First-principles data

[rev-vdW-DF2] monoclinic TaAgI6 (C2/m, No. 12), same cell size and shape as NaTaI6 (remark: doubtful: the gap is so narrow that the bands may be crossed or inverted): theoretical electronic band gap = 0.14 eV
[DFT (r2SCAN)] monoclinic Mg2Hg4SeTe5 (Cm, No. 8): volume = 33.7 Å³/atom
[DFT (r2SCAN)] monoclinic ordered Ba0.5Sr0.5Nb2O6 (P2/m, No. 10): a = 6.026 Å, lattice parameter b = 3.874 Å, cell length c = 10.50 Å, crystal density = 5.344 g cm⁻³, mean nearest-neighbor separation = 1.985 Å, lattice parameter β (conventional cell) = 90.72 degrees
[hybrid DFT (HSE06)] orthorhombic GaU (Cmmm, No. 65), relaxed from Cmmm (remark: doubtful): magnetic moment per atom = 0.90 μB per atom
[HISS] trigonal V3TaTi2C4 (P-3m1, No. 164), at p = 8 GPa (remark: doubtful: the cell isn't fully relaxed): theoretical electronic band gap = 0.00 eV
[DFT (PBEsol)] Ni7Ga (I4/mmm): C13 = 182.0 GPa, C33 = 295.7 GPa, C44 = 134.0 GPa, maximum site-projected spin moment = 0.490 μB, ν_VRH = 0.309, polycrystalline P-wave velocity = 6.094 km s⁻¹
[rVV10] C6H14N2Te10 (P-1): mh* (harmonic average over directions) = 1.149 m₀, Hill shear modulus = 7.07 GPa, Young's modulus E in the Hill approximation = 18.31 GPa, ν_VRH = 0.295
[hybrid DFT (HSE06)] B5P2AsSb2 (P1), P1 order with 56% unlike pairs: E_form = -0.03 eV per atom
[DFT (r2SCAN)] tetragonal Ga5OsU (P4/mmm, No. 123): magnetic moment per atom = 0.00 μB per atom
[DFT-LDA] cubic AlCoNbLi (F-43m, No. 216): mh* (harmonic average over directions) = 0.346 m₀
[vdW-DF2] rhombohedral ScSiO (R-3m, No. 166) (remark: doubtful: the gap is so narrow that the bands may be inverted): average electron effective mass = 0.85 m₀
[PET-MAD-S 1.6 (machine-learned potential)] AgCd2InSe4 (Cm): volume = 28.4 Å³/atom
[DFT (r2SCAN)] monoclinic strontium pyrotantalate (C2/m, No. 12): Hill shear modulus = 25.07 GPa, Young's modulus E in the Hill approximation = 68.79 GPa, ν_VRH = 0.372, polycrystalline P-wave velocity = 4.745 km s⁻¹, transverse elastic wave velocity in the polycrystal = 2.142 km s⁻¹
[hybrid DFT (HSE06)] orthorhombic Ta3HfBe8 (Fmmm, No. 69): theoretical electronic band gap = 0.00 eV
[DFT (PBEsol)] tetragonal TaZr5Ge4 (P4/m, No. 83): E_form = -0.85 eV per atom
[DFT-LDA] AgIn2Bi (R3m) (remark: doubtful: it includes the strain energy of another functional's geometry): E_form = 0.08 eV per atom